- 4H-SiC (P63mc), Ge on Si's site next to P on Si's site, 4H polytype, charge +1, Cs symmetry: PBEsol at r2SCAN's lattice mean P–C distance (defect P to 4 C neighbours) 1.815 Å